formula & space group & system & theory & remark & result \\
\hline
zinc-blende gallium(III) nitride & - & antisite Ga on the N sublattice (Ga$_{N}$) & r2SCAN with HSE06 band edges & further charges may be stable & E$_c$ − ε(0/1-) 0.15 eV \\
ordered Mg$_{0.125}$Cd$_{0.875}$O & P3m1 & Cl-for-O substitution (Cl$_{O}$), 1b site (1/3, 2/3, 0.89), under the growth conditions most favorable for the defect & r2SCAN with HSE06 band edges & further charges may be stable; Its formation energy is below zero at every Fermi level, so either the crystal takes up this defect in bulk, or a competing phase that would limit it isn't listed & E$_{form}$ at the VBM (q = 0) -0.39 eV \\
AlInIrO$_6$ & P-31c & - & r2SCAN with spin–orbit coupling & - & m$_{orb}$(Ir) for M ∥ [0.19 0 1] -0.020 μ_B; m$_{orb}$(O) for M ∥ [0.19 0 1] 0.011 μ_B; orbital magnetic moment of iridium with spins along [120] 0.001 μ_B; orbital magnetic moment of oxygen with spins along [120] 0.010 μ_B \\
Br$_2$K$_5$O & P2$_1$/m & - & r2SCAN+rVV10 & - & net magnetic moment μ 0.00 μB per atom \\